When the [Ir(NH$_{3}$)$_{6}$]⁴⁺ ion in water (S = 1/2 state in an octahedral environment) is calculated with B3LYP-D4/C-PCM with no outer waters, the shortest bond length from Ir to ammonia is 2.089 Å and the longest bond length from Ir to ammonia is 2.097 Å.